Calculated properties

AgCuSc2Ba2Se6 in Pm, No. 6 by DFT-LDA (remark: doubtful: it includes the strain energy of another functional's geometry) -> BaScCuSe3–BaScAgSe3 mixing energy (P21/m endmembers as reference) 9.748 meV atom⁻¹